1. orthorhombic LaLuO₃ in Pnma, orthorhombic: DFT (PBEsol) lattice parameter a 5.981 angstrom, lattice parameter b 8.329 angstrom, unit cell dimension c 5.784 angstrom, density ρ 8.341 g/cc, nearest-neighbor distance averaged over all atoms 2.229 angstrom, separation of the closest pair of atoms 2.190 angstrom
2. cubic ordered Al₀.₇₅In₀.₂₅N in P4̄3m, cubic, As_N defect, 1-in-16 replacement: DFT (PBEsol) lattice parameter a 4.598 angstrom, ⟨dNN⟩ (dopant site, 4-fold coordination) 2.323 angstrom, ΔV_atom/V_atom 4.912 %
3. trigonal PtS₂ in P3̄m1, trigonal: PBE+D3(BJ) lattice parameter a 3.579 angstrom, unit cell dimension c 4.675 angstrom, density ρ 8.301 g/cc, nearest-neighbor distance averaged over all atoms 2.392 angstrom, avg. interlayer spacing 4.675 angstrom; vs experiment: a = 3.544, c = 5.029 Å (CdI2 type), density = 7.66 g/cm³ (hexagonal, powder)
4. tetragonal ordered Sc₀.₂₅In₀.₅Al₀.₂₅N in P4̄2m, tetragonal, Cd_In defect, with 6.25% cadmium: DFT (PBE) lattice parameter a 4.865 angstrom, unit cell dimension c 4.793 angstrom, ⟨dNN⟩ (dopant site, 4-fold coordination) 2.247 angstrom, ΔV_atom/V_atom 0.144 %
5. Ni: DFT (PBEsol) lattice parameter a 3.463 angstrom, density ρ 9.383 g/cc, nearest-neighbor distance averaged over all atoms 2.449 angstrom, Ni–neighbour distance averaged over the 12 closest atoms 2.449 angstrom; vs experiment: a = 3.52 Å, density = 8.9 g/cm³ (fcc, 298 K)
6. hexagonal Nb₃CN₂ in P6̄m2, hexagonal, O_C defect, 1-in-4 replacement: DFT (PBEsol) lattice parameter a 2.953 angstrom, unit cell dimension c 8.569 angstrom, ⟨dNN⟩ (dopant site, 6-fold coordination) 2.243 angstrom, ΔV_atom/V_atom -0.432 %
7. TiRu2IrO8 in P2/m: DFT (PBE) lattice parameter a 4.558 angstrom, lattice parameter b 3.112 angstrom, unit cell dimension c 9.124 angstrom, density ρ 7.316 g/cc, nearest-neighbor distance averaged over all atoms 1.976 angstrom, β (conventional cell) 90.00 °
8. rhombohedral ordered Na₀.₅Li₀.₅NbO₃ in R3, rhombohedral, Mg_Li defect, 1-in-4 replacement: DFT (PBE) lattice parameter a 5.390 angstrom, unit cell dimension c 14.00 angstrom, ⟨dNN⟩ (dopant site, 6-fold coordination) 2.172 angstrom, ΔV_atom/V_atom -0.550 %
9. monoclinic ordered Ga₀.₇₅Al₀.₂₅As₀.₇₅Sb₀.₂₅ in Cm, monoclinic: DFT (PBE) lattice parameter a 7.172 angstrom, lattice parameter b 4.151 angstrom, unit cell dimension c 13.79 angstrom, density ρ 4.788 g/cc, nearest-neighbor distance averaged over all atoms 2.509 angstrom, As–neighbour distance averaged over the 4 closest atoms 2.514 angstrom
10. cubic Cs₃GaCl₆ in Fm3̄m, cubic: DFT (PBEsol) lattice parameter a 11.06 angstrom, density ρ 3.343 g/cc, nearest-neighbor distance averaged over all atoms 2.761 angstrom, Cs–neighbour distance averaged over the 6 closest atoms 3.674 angstrom
11. orthorhombic FeCoPt₂ in Cmmm, orthorhombic, Ni_Co defect (next to 2 Co, 2 Fe and 8 Pt), with 12.5% nickel: DFT (PBEsol) lattice parameter a 5.358 angstrom, lattice parameter b 29.43 angstrom, unit cell dimension c 2.679 angstrom, ⟨dNN⟩ (dopant site, 12-fold coordination) 2.650 angstrom, ΔV_atom/V_atom -0.089 %
12. hexagonal Mn₃Ni₃AsP₂ in P6̄, hexagonal, Bi_P defect (next to 6 Mn and 3 Ni), with 16.7% bismuth: DFT (PBEsol) lattice parameter a 5.988 angstrom, unit cell dimension c 3.477 angstrom, ⟨dNN⟩ (dopant site, 9-fold coordination) 2.591 angstrom, ΔV_atom/V_atom 5.245 %
13. trigonal ordered Sn₀.₂₅Si₀.₂₅Ge₀.₅ in P3m1, trigonal, Sc_Sn defect, 1-in-9 replacement: DFT (LDA) lattice parameter a 4.055 angstrom, unit cell dimension c 6.835 angstrom, ⟨dNN⟩ (dopant site, 4-fold coordination) 2.586 angstrom, ΔV_atom/V_atom 0.082 %
14. orthorhombic HfTaNbC₃ in Imm2, orthorhombic: DFT (PBEsol) lattice parameter a 3.176 angstrom, lattice parameter b 4.495 angstrom, unit cell dimension c 9.531 angstrom, density ρ 11.92 g/cc, nearest-neighbor distance averaged over all atoms 2.234 angstrom, separation of the closest pair of atoms 2.225 angstrom
15. trigonal NbWS₃Te in P3m1, trigonal, I_Te defect, +0.8% biaxial strain in the (0001) plane (indexed on the ordered cell), 1 in 4: rev-vdW-DF2 lattice parameter a 3.338 angstrom, unit cell dimension c 12.47 angstrom, ⟨dNN⟩ (dopant site, 3-fold coordination) 2.747 angstrom, ΔV_atom/V_atom -0.407 %
16. trigonal Ag₂CuAl₃ in P3m1, trigonal, Ga_Al defect (next to 3 Ag and 9 Al), 1-in-12 replacement: DFT (PBE) lattice parameter a 2.913 angstrom, unit cell dimension c 13.09 angstrom, ⟨dNN⟩ (dopant site, 12-fold coordination) 2.863 angstrom, ΔV_atom/V_atom 0.240 %